formula; space group; system; functional; remark; result; measured
Mg2Cd3ZnSe6; Cm; Al substituting for Cd (site 2 of 3), 1 in 9; HSE06; -; "calculated largest eigenvalue gap in the neighborhood of the Fermi level 2.170 eV; calculated energy gap between occupied and unoccupied states 0.000 eV"; -
Ca6Ge2O; P2_1/c; neutral N interstitial defect, 36-atom simulation cell; PBEsol; doubtful; "net spin magnetic moment per cell 0.153 μ_B; maximum site-projected spin moment 0.012 μ_B"; -
Ga3Al3P5Sb; Cm; -; HSE06; -; "calculated largest eigenvalue gap in the neighborhood of the Fermi level 1.380 eV; calculated energy gap between occupied and unoccupied states 1.380 eV"; -
YPdAu4; R3m; -; r²SCAN; -; "cell parameter a 5.436 Å; c-axis lattice parameter 13.33 Å"; -
Ta6VC7; R-3m; W atom occupying a Ta lattice site (site 1 of 3), 5.56% W doping; PBEsol; -; near-Fermi-level density of states (DOS, window half-width ≈ 0.4 eV) 0.359 states/eV per atom; -
Sr2Rh2GeSi; P4mm; neutral Si interstitial, relative to the pure elements, supercell of 24 atoms; optB88-vdW; doubtful: it includes the strain energy of another functional's geometry; E_f -0.19 eV; -
LuSeO3F; P2_1/m; -; r²SCAN+rVV10; -; ΔH_f -2.58 eV per atom; -
Sn2Ge5Si; Pmm2; -; LAK; -; "calculated largest eigenvalue gap in the neighborhood of the Fermi level 0.212 eV; calculated energy gap between occupied and unoccupied states 0.212 eV"; -
InVCGe; R3m; two-dimensional (2D) nanosheet, 1L nanosheet; rev-vdW-DF2; doubtful; E_vac − E_F 4.06 eV; -
ZrTiFe2Ir2Al2; P-4m2; -; HSE06; -; "calculated largest eigenvalue gap in the neighborhood of the Fermi level 1.624 eV; calculated energy gap between occupied and unoccupied states 1.624 eV"; -
Ga5Al3P6As2; Cm; Zn substituting for Al (next to 3 As and 1 P), 1 in 6; optB88-vdW; -; "calculated largest eigenvalue gap in the neighborhood of the Fermi level 1.409 eV; calculated energy gap between occupied and unoccupied states 0.000 eV"; -
Cs4In2S5; P-1; Rb atom occupying a Cs lattice site (3-fold site), 1/16 substitution; HSE06; -; substitution energy 0.08 eV; -
CaMgSc2Zn4; R-3m; (10-10) surface, 6.8 Å film; TASK; -; E_vac − E_F 2.99 eV; -
ZrNiSi2; Cmcm; -; r²SCAN; -; volume per atom 14.5 Å³/atom; -
Ta3Pd; Pm-3n; -; r²SCAN-L; -; near-Fermi-level density of states (DOS, window half-width ≈ 0.4 eV) 1.001 states/eV per atom; -
Mg2HfPt3; P-3m1; neutral missing Mg atom (next to 3 Hf, 3 Mg and 8 Pt), 36-atom simulation cell; r²SCAN+SOC; -; near-Fermi-level density of states (DOS, window half-width ≈ 0.4 eV) 0.447 states/eV per atom; -
SrCa2MgAu4(10-10); R-3m; 4.3-Å-thick slab; r²SCAN; -; "average nearest-neighbor distance 2.888 Å; height difference between the highest and lowest nuclei in the film 4.556 Å; smallest interatomic separation 2.699 Å"; -
Ca2PdPtAu2Al4; Amm2; -; PBEsol; -; average distance between Pd and its 5 nearest neighbours 2.533 Å; -
MgCd4Se5; I-4; -; PET-OMat-S (machine-learned potential); -; bulk modulus 45 GPa; -
wurtzite InAs; P63mc; -; r²SCAN; -; "cell parameter a 4.311 Å; c-axis lattice parameter 7.084 Å; volumetric mass density 5.528 g/cc; average nearest-neighbor distance 2.643 Å; average distance between As and its 4 nearest neighbours 2.645 Å"; "a = 4.274 Å (wurtzite); InAs (F-43m): density 5.67 g/cm³"
Zr3Cr2N5(100); C2/m; 4.4-Å-thick slab; HSE12s; doubtful; E_vac − E_F 4.14 eV; -
Sc4AgZn; P4/mmm; Cd substituting for Zn, 1 in 4; GAM; -; substitution energy 0.32 eV; -
NaGaGeO4; I-4; Al atom occupying a Ga lattice site, 1/5 substitution; PBEsol+D3(BJ); doubtful: it includes the strain energy of another functional's geometry; substitution energy -2.87 eV; -
ordered Ge0.5Si0.5O2; Cmmm; S atom occupying an O lattice site (next to 2 Ge and 1 Si), 1/32 substitution; PBEsol; -; substitution energy 6.05 eV; -
NbV2C(010); Cmcm; 13.2-Å-thick slab; optB88-vdW; -; E_vac − E_F 4.07 eV; -
PdNi2Ge2(010); Pm; 12.9-Å-thick slab; r²SCAN+rVV10; -; E_surf 1.76 J/m²; -
ScAsO4; P2_1/c; -; r²SCAN; -; "volumetric mass density 4.883 g/cc; average nearest-neighbor distance 1.859 Å; cell parameter a 5.442 Å; b-axis lattice constant 4.577 Å; c-axis lattice parameter 5.336 Å; lattice angle β of the conventional cell 109.8 deg"; -
Sn6CGe5; P1; P atom occupying a Ge lattice site (site 5 of 5), 1/10 substitution; LDA; -; substitution energy 0.08 eV; -
ZrTe; P-6m2; -; PBEsol; -; bulk modulus 105 GPa; -
Cs3AgF4(100); Immm; 10.1-Å-thick slab; r²SCAN; -; calculated E_g (direct) 1.887 eV; -
MgScCuZn(110); F-43m; 6.8-Å-thick slab; PBEsol; -; near-Fermi-level density of states (DOS, window half-width ≈ 0.2 eV) 0.737 states/eV per atom; -
CaTlI3; -; Hg atom occupying a Tl lattice site in a sheet, 1/6 substitution; PET-OMat-S+D3(BJ) (machine-learned potential); -; substitution energy 1.47 eV; -